* K2LaSb3O10 (space group #195): r2SCAN+U density 5.49 g/cm^3, ΔE vs. competing phases 33 meV/atom
* AlNbSe2I5 (space group #12): r2SCAN+rVV10 density 4.77 g/cm^3, cohesive energy 3.26 eV per atom
* molybdenum(VI) oxide (space group #185): r2SCAN+U density 3.91 g/cm^3, ΔE vs. competing phases 9 meV/atom; vs experiment: MoO3 (Pnma): density 4.7 g/cm³ (given as relative density)
* La2InO2 (space group #139): r²SCAN density 5.93 g/cm^3, ΔE vs. competing phases 20 meV/atom, cohesive energy 5.85 eV per atom
* LaPdGeO (space group #129): r²SCAN density 7.32 g/cm^3, ΔE vs. competing phases -12 meV/atom, cohesive energy 5.67 eV per atom, total DOS at the Fermi energy 0.28 per eV per atom
* ordered In0.5Al0.5Cl2 (space group #15): r²SCAN density 2.68 g/cm^3, cohesive energy 3.43 eV per atom
* tellurium trioxide (space group #167): r2SCAN+rVV10 density 6.42 g/cm^3, ΔE vs. competing phases -74 meV/atom, cohesive energy 3.78 eV per atom; vs experiment: density 5.07 g/cm³
* Ag2MgO4 (space group #141): r²SCAN density 5.38 g/cm^3, ΔE vs. competing phases 144 meV/atom, cohesive energy 3.49 eV per atom
* NaCaLa4Pt6As6 (space group #148): PBEsol density 9.55 g/cm^3, ΔE vs. competing phases 21 meV/atom, total DOS at the Fermi energy 0.29 per eV per atom
* ZnMnTeO6 (space group #150): r2SCAN+U density 6.06 g/cm^3, ΔE vs. competing phases -31 meV/atom
* RuPt2Au2 (space group #166): r²SCAN density 18.59 g/cm^3, ΔE vs. competing phases 70 meV/atom, cohesive energy 4.85 eV per atom, total DOS at the Fermi energy 0.77 per eV per atom
* ordered CaHf0.5Ti0.5O3 (space group #11): r²SCAN density 5.60 g/cm^3, ΔE vs. competing phases 20 meV/atom, cohesive energy 6.76 eV per atom
* scheelite-type potassium pertechnetate (space group #88): r2SCAN+rVV10 density 3.43 g/cm^3, ΔE vs. competing phases -154 meV/atom, cohesive energy 5.03 eV per atom
* Mo20FeSi42 (space group #3): r²SCAN density 6.27 g/cm^3, ΔE vs. competing phases 49 meV/atom, cohesive energy 5.39 eV per atom
* Ni2SiP (space group #62): r²SCAN density 5.94 g/cm^3, ΔE vs. competing phases 56 meV/atom, cohesive energy 4.75 eV per atom, total DOS at the Fermi energy 0.37 per eV per atom
* Li2Ni2Mo3O12 (space group #2): r2SCAN+U density 4.03 g/cm^3; vs experiment: Li2Ni2Mo3O12 (Pnma): density 4.36 g/cm³ (single crystal)
* Mo2Si2Te7 (space group P312): r2SCAN+D4 density 5.53 g/cm^3, ΔE vs. competing phases 38 meV/atom
* Sb32O47Te (space group #1): r2SCANh density 5.43 g/cm^3
* TlFe(CO3)(SeO3) (space group R3): r2SCAN+U+rVV10 density 5.40 g/cm^3, ΔE vs. competing phases 22 meV/atom
* Ta2S (space group #129): r2SCAN+rVV10 density 12.90 g/cm^3, cohesive energy 7.28 eV per atom, total DOS at the Fermi energy 0.612 per eV per atom
* Hf2Ta3CuC4N2 (space group R-3m): r²SCAN density 12.00 g/cm^3, cohesive energy 7.55 eV per atom, total DOS at the Fermi energy 0.187 per eV per atom
* Nd2Al2B9 (space group #139): r²SCAN density 4.68 g/cm^3, ΔE vs. competing phases 40 meV/atom, total DOS at the Fermi energy 0.16 per eV per atom
* RhMoTe4 (space group Pmn21): r2SCAN+D4 density 7.56 g/cm^3, ΔE vs. competing phases 82 meV/atom, total DOS at the Fermi energy 0.19 per eV per atom
* Pd7Tl (space group #123): r²SCAN density 12.55 g/cm^3, ΔE vs. competing phases 12 meV/atom, cohesive energy 3.96 eV per atom, total DOS at the Fermi energy 1.12 per eV per atom
* AcAs (space group #194): r²SCAN density 7.35 g/cm^3, cohesive energy 4.78 eV per atom
* NbW3C4 (space group #194): r²SCAN density 13.59 g/cm^3, cohesive energy 7.80 eV per atom, total DOS at the Fermi energy 0.385 per eV per atom
* Tm6Ni16Zn7 (space group Fm-3m): r²SCAN density 9.74 g/cm^3, ΔE vs. competing phases 8 meV/atom, total DOS at the Fermi energy 0.47 per eV per atom
* Y4Sc3S8 (space group #12): r²SCAN density 3.94 g/cm^3, ΔE vs. competing phases 14 meV/atom, cohesive energy 5.75 eV per atom, total DOS at the Fermi energy 0.38 per eV per atom
* Al8C3N4 (space group #160): r²SCAN density 3.12 g/cm^3, ΔE vs. competing phases 54 meV/atom, cohesive energy 5.63 eV per atom; vs experiment: Al8C3N4 (R-3m): density 3.05 g/cm³
* In4Hf3O12 (space group #2): r²SCAN density 8.44 g/cm^3, ΔE vs. competing phases 56 meV/atom, cohesive energy 6.02 eV per atom
* BaIn2Te2 (space group #25): r2SCAN+rVV10 density 5.26 g/cm^3, cohesive energy 3.42 eV per atom, total DOS at the Fermi energy 0.031 per eV per atom
* Pd3Te (space group #82): r²SCAN density 10.66 g/cm^3, ΔE vs. competing phases 35 meV/atom, cohesive energy 3.88 eV per atom, total DOS at the Fermi energy 0.35 per eV per atom